Computed values

ZrO2 (Pca21), Be on Zr's site
functional: r2SCAN with HSE06 band edges
zero phonon line (electron capture at charge 0): 3.57 eV
relaxation energy (electron capture at charge 0): 3.39 eV
mean phonon energy (electron capture at charge 0): 26 meV
lower bound on the Huang Rhys factor (electron capture at charge 0): 130.7
classical barrier to nonradiative capture (electron capture at charge 0): 0.00 eV

Si2ON2 (Cmc21), Li on Si's site
functional: r2SCAN with HSE06 band edges + a polaron self-interaction correction
remark: an unsure finite-size correction; a charge may not be stable
zero phonon line (electron capture at charge -2): 3.07 eV
relaxation energy (electron capture at charge -2): 0.99 eV
mean phonon energy (electron capture at charge -2): 100 meV
lower bound on the Huang Rhys factor (electron capture at charge -2): 10.0
classical barrier to nonradiative capture (electron capture at charge -2): 1.08 eV
emission width at 300 K (electron capture at charge -2): 0.76 eV

ceria (CeO2), interstitial Cu atom
functional: DD-RSH-CAM
remark: a lower state may be missing; this method missed its lab check on levels
zero phonon line (hole capture at charge +1): 2.62 eV
relaxation energy (hole capture at charge +1): 1.38 eV
mean phonon energy (hole capture at charge +1): 45 meV
lower bound on the Huang Rhys factor (hole capture at charge +1): 30.8
classical barrier to nonradiative capture (hole capture at charge +1): 0.28 eV
emission peak if radiative (hole capture at charge +1): 1.24 eV

CuAu-ordered Ga0.5Al0.5As, Ag-for-Ga substitution, alloy with an ordered atomic arrangement
functional: hybrid DFT (HSE06)
zero phonon line (electron capture at charge -1): 1.04 eV
relaxation energy (electron capture at charge -1): 0.13 eV
mean phonon energy (electron capture at charge -1): 32 meV
lower bound on the Huang Rhys factor (electron capture at charge -1): 4.1
classical barrier to nonradiative capture (electron capture at charge -1): 1.57 eV
emission peak if radiative (electron capture at charge -1): 0.91 eV

wurtzite zinc oxide, Au-for-Zn substitution
functional: r2SCAN with HSE06 band edges
remark: this method missed its lab check on levels
zero phonon line (hole capture at charge -1): 1.64 eV
relaxation energy (hole capture at charge -1): 0.46 eV
mean phonon energy (hole capture at charge -1): 45 meV
lower bound on the Huang Rhys factor (hole capture at charge -1): 10.3
classical barrier to nonradiative capture (hole capture at charge -1): 0.75 eV
emission width at 300 K (hole capture at charge -1): 0.41 eV

cubic dysprosium oxide, interstitial Ta atom
functional: r2SCAN with HSE06 band edges
remark: a lower state may be missing; an unsure finite-size correction
zero phonon line (hole capture at charge +4): 2.77 eV
relaxation energy (hole capture at charge +4): 1.15 eV
mean phonon energy (hole capture at charge +4): 58 meV
lower bound on the Huang Rhys factor (hole capture at charge +4): 19.7
classical barrier to nonradiative capture (hole capture at charge +4): 0.57 eV
emission width at 300 K (hole capture at charge +4): 0.68 eV

wurtzite beryllium oxide (P63mc), Co-for-Be substitution
functional: hybrid DFT (HSE06)
remark: this method missed its lab check on levels
zero phonon line (hole capture at charge -1): 6.56 eV
relaxation energy (hole capture at charge -1): 1.04 eV
mean phonon energy (hole capture at charge -1): 111 meV
lower bound on the Huang Rhys factor (hole capture at charge -1): 9.4
classical barrier to nonradiative capture (hole capture at charge -1): 7.31 eV
emission peak if radiative (hole capture at charge -1): 5.52 eV

α-GeTe (R3m), interstitial Mn
functional: hybrid DFT (HSE06)
remark: a lower state may be missing; this method missed its lab check on levels
zero phonon line (hole capture at charge +1): 0.48 eV
relaxation energy (hole capture at charge +1): 0.13 eV
mean phonon energy (hole capture at charge +1): 15 meV
lower bound on the Huang Rhys factor (hole capture at charge +1): 9.0
classical barrier to nonradiative capture (hole capture at charge +1): 0.22 eV
emission peak if radiative (hole capture at charge +1): 0.34 eV

ferroelectric orthorhombic hafnium oxide, N-for-O substitution, lattice site of multiplicity 4 and Wyckoff letter a, bonded to 3 Hf and 1 O, bond lengths averaging 2.21 Å
functional: hybrid DFT (HSE06)
remark: not checked against measurements
zero phonon line (electron capture at charge 0): 3.74 eV
relaxation energy (electron capture at charge 0): 1.21 eV
mean phonon energy (electron capture at charge 0): 52 meV
lower bound on the Huang Rhys factor (electron capture at charge 0): 23.5
classical barrier to nonradiative capture (electron capture at charge 0): 1.32 eV
emission peak if radiative (electron capture at charge 0): 2.53 eV

alpha-alumina, K-for-Al substitution
functional: DD-RSH-CAM
remark: a charge may not be stable
zero phonon line (electron capture at charge -1): 6.55 eV
relaxation energy (electron capture at charge -1): 1.68 eV
mean phonon energy (electron capture at charge -1): 89 meV
lower bound on the Huang Rhys factor (electron capture at charge -1): 18.9
classical barrier to nonradiative capture (electron capture at charge -1): 3.54 eV
emission peak if radiative (electron capture at charge -1): 4.87 eV

2H-molybdenum disulfide, interstitial Ta atom
functional: r2SCAN+rVV10 with HSE06 band edges
remark: a lower state may be missing
zero phonon line (hole capture at charge +1): 0.96 eV
relaxation energy (hole capture at charge +1): 0.06 eV
emission width at 300 K (hole capture at charge +1): 0.13 eV

diamond cubic silicon, interstitial Mo atom
functional: hybrid DFT (HSE06)
remark: a lower state may be missing; this method missed its lab check on levels
zero phonon line (electron capture at charge +1): 0.83 eV
relaxation energy (electron capture at charge +1): 0.09 eV
mean phonon energy (electron capture at charge +1): 37 meV
lower bound on the Huang Rhys factor (electron capture at charge +1): 2.4
classical barrier to nonradiative capture (electron capture at charge +1): 1.49 eV
emission peak if radiative (electron capture at charge +1): 0.74 eV

rutile tin dioxide (P42/mnm), interstitial Cu atom
functional: r2SCAN with HSE06 band edges
remark: a lower state may be missing
zero phonon line (hole capture at charge +1): 2.21 eV
relaxation energy (hole capture at charge +1): 0.86 eV
mean phonon energy (hole capture at charge +1): 53 meV
lower bound on the Huang Rhys factor (hole capture at charge +1): 16.2
classical barrier to nonradiative capture (hole capture at charge +1): 0.53 eV
emission width at 300 K (hole capture at charge +1): 0.57 eV

ordered In0.125Al0.875N (Cm), interstitial Ti atom, alloy with an ordered atomic arrangement
functional: r2SCAN with HSE06 band edges
remark: a lower state may be missing; an unsure finite-size correction
zero phonon line (hole capture at charge +2): 2.30 eV
relaxation energy (hole capture at charge +2): 0.82 eV
mean phonon energy (hole capture at charge +2): 80 meV
lower bound on the Huang Rhys factor (hole capture at charge +2): 10.3
classical barrier to nonradiative capture (hole capture at charge +2): 0.66 eV
emission width at 300 K (hole capture at charge +2): 0.63 eV

alpha-germanium selenide (Pnma), As-for-Ge substitution
functional: r2SCAN+rVV10 with HSE06 band edges
remark: this method missed its lab check on levels
zero phonon line (hole capture at charge -1): 0.82 eV
relaxation energy (hole capture at charge -1): 0.66 eV
mean phonon energy (hole capture at charge -1): 6 meV
lower bound on the Huang Rhys factor (hole capture at charge -1): 112.2
classical barrier to nonradiative capture (hole capture at charge -1): 0.01 eV

h-BN (P63/mmc), Re on B's site
functional: hybrid DFT (HSE06)
zero phonon line (electron capture at charge +1): 3.24 eV
relaxation energy (electron capture at charge +1): 0.48 eV
mean phonon energy (electron capture at charge +1): 111 meV
classical barrier to nonradiative capture (electron capture at charge +1): 4.01 eV
emission peak if radiative (electron capture at charge +1): 2.77 eV
emission width at 300 K (electron capture at charge +1): 0.55 eV

cristobalite-like GeSe2 (I-42d), vanadium (V, which isn't a vacancy) on Ge's site
functional: hybrid DFT (HSE06)
remark: this method missed its lab check on levels
zero phonon line (electron capture at charge 0): 1.40 eV
relaxation energy (electron capture at charge 0): 0.35 eV
mean phonon energy (electron capture at charge 0): 27 meV
lower bound on the Huang Rhys factor (electron capture at charge 0): 13.1
classical barrier to nonradiative capture (electron capture at charge 0): 0.80 eV
emission peak if radiative (electron capture at charge 0): 1.06 eV

4H-silicon carbide, Au-for-C substitution, substitutional site 2b, coordination number 4 with Si ligands, mean bond length at the site 1.88 Å
functional: hybrid DFT (HSE06)
zero phonon line (hole capture at charge +1): 1.57 eV
relaxation energy (hole capture at charge +1): 0.28 eV
mean phonon energy (hole capture at charge +1): 78 meV
lower bound on the Huang Rhys factor (hole capture at charge +1): 3.6
classical barrier to nonradiative capture (hole capture at charge +1): 1.49 eV
emission peak if radiative (hole capture at charge +1): 1.29 eV

Ta3N5 (tantalum(V) nitride) (Cmcm), Ni-for-Ta substitution, 8f Wyckoff site, 6 N neighbours, mean distance 2.09 Å
functional: DD-RSH-CAM
remark: this method missed its lab check on levels
zero phonon line (electron capture at charge -2): 1.42 eV
relaxation energy (electron capture at charge -2): 0.72 eV
mean phonon energy (electron capture at charge -2): 57 meV
lower bound on the Huang Rhys factor (electron capture at charge -2): 12.5
classical barrier to nonradiative capture (electron capture at charge -2): 0.17 eV
emission peak if radiative (electron capture at charge -2): 0.70 eV

tetragonal BaTiO3 (P4mm), Al on Ba's site
functional: DD-RSH-CAM
remark: the perfect host is probably unstable at 0 K; this method missed its lab check on levels
zero phonon line (hole capture at charge 0): 3.65 eV
relaxation energy (hole capture at charge 0): 0.96 eV
mean phonon energy (hole capture at charge 0): 83 meV
lower bound on the Huang Rhys factor (hole capture at charge 0): 11.6
classical barrier to nonradiative capture (hole capture at charge 0): 1.86 eV
emission peak if radiative (hole capture at charge 0): 2.68 eV

ZnInGaO4 (indium gallium zinc oxide) (R3m), Au-for-In substitution
functional: r2SCAN with HSE06 band edges
zero phonon line (electron capture at charge +2): 1.71 eV
relaxation energy (electron capture at charge +2): 1.10 eV
mean phonon energy (electron capture at charge +2): 54 meV
lower bound on the Huang Rhys factor (electron capture at charge +2): 20.4
classical barrier to nonradiative capture (electron capture at charge +2): 0.09 eV

rhombohedral YOF (R-3m), interstitial Cu
functional: r2SCAN with HSE06 band edges
remark: a lower state may be missing
zero phonon line (electron capture at charge +2): 5.01 eV
relaxation energy (electron capture at charge +2): 1.17 eV
mean phonon energy (electron capture at charge +2): 57 meV
lower bound on the Huang Rhys factor (electron capture at charge +2): 20.5
classical barrier to nonradiative capture (electron capture at charge +2): 3.16 eV
emission width at 300 K (electron capture at charge +2): 0.68 eV

ferroelectric lithium tantalate, Zn-for-Ta substitution
functional: r2SCAN with HSE06 band edges + a polaron self-interaction correction
zero phonon line (electron capture at charge -2): 3.76 eV
relaxation energy (electron capture at charge -2): 1.43 eV
mean phonon energy (electron capture at charge -2): 56 meV
lower bound on the Huang Rhys factor (electron capture at charge -2): 25.5
classical barrier to nonradiative capture (electron capture at charge -2): 0.94 eV
emission width at 300 K (electron capture at charge -2): 0.75 eV

hexagonal gallium nitride, B-for-N substitution
functional: r2SCAN with HSE06 band edges
zero phonon line (hole capture at charge -1): 1.79 eV
relaxation energy (hole capture at charge -1): 0.51 eV
mean phonon energy (hole capture at charge -1): 49 meV
lower bound on the Huang Rhys factor (hole capture at charge -1): 10.2
classical barrier to nonradiative capture (hole capture at charge -1): 0.81 eV
emission width at 300 K (hole capture at charge -1): 0.43 eV